Computed values

Within r²SCAN+SOC, neutral palladium on the tin site in Pd4Sn (Fdd2) (30-atom cell) is found to have an electronic DOS in a window of about ±0.4 eV centered on the Fermi energy of 0.714 states/eV per atom. Within r²SCAN+D3(BJ), P substituting for O (site 2 of 3) in Sr3Hf2O7 (Ccce) (1 in 14) is found to have an energy of substitution of 6.38 eV. Within SevenNet-0 (machine-learned potential), Cs3PSe3 (R3m) is found to have a cell volume per atom of 41.2 Å^3/atom. Within r²SCAN, La4Cs4SeS3Te4 (R3m) is found to have an average electron effective mass of 0.60 mₑ. Within MACE-MPA-0 (machine-learned potential), a neutral S vacancy (site 2 of 3) in Zn6S5Se (C222) (24-atom cell, from the pure elements) is found to have a ΔEf of 3.63 eV. Within r²SCAN+SOC, ZrNi2Si2 (I4/mmm) is found to have an electronic DOS in a window of about ±0.4 eV centered on the Fermi energy of 0.583 states/eV per atom. The (010) facet of IrPdSi2 (P2_1/m) (3.5 Å film) was studied in LDA, where its electronic DOS in a window of about ±0.2 eV centered on the Fermi energy equals 0.537 states/eV per atom. Within r²SCAN, zinc-blende InP (F-43m) is found to have a calculated width of the largest electronic gap close to EF of 1.039 eV and a calculated gap between the highest occupied and lowest unoccupied levels of 1.039 eV. Measurements on InP (F-43m) find a band gap of 1.29 eV (zincblende, 300 K).